{"compound": "TiS₂", "space_group": "P3̄m1, no. 164", "system": "neutral interstitial O atom (Oᵢ), 27 atoms/cell", "method": "PBE+D3(BJ)", "electronic density of states near the Fermi level (within about 0.4 eV) [states/eV per atom]": 0.176}
{"compound": "WMoGeSi3", "space_group": "Amm2", "system": "(010) surface, 9.1 Å film", "method": "PBEsol", "E_vac − EF [eV]": 4.38}